Formula & Space group & Functional & Result \\
\hline
Ni2V2O7 (nickel pyrovanadate) & P21/c, monoclinic & r2SCAN+U & energy of the cheapest swap of two unlike atoms 2.78 eV \\
SnMgTl2Se4 & I-42m, tetragonal & the Wannier-Mott model (on r2SCAN's masses and permittivity) & binding energy of the exciton by the Wannier-Mott model 0.046 eV; radius of the exciton by the Wannier-Mott model 19.7 Å \\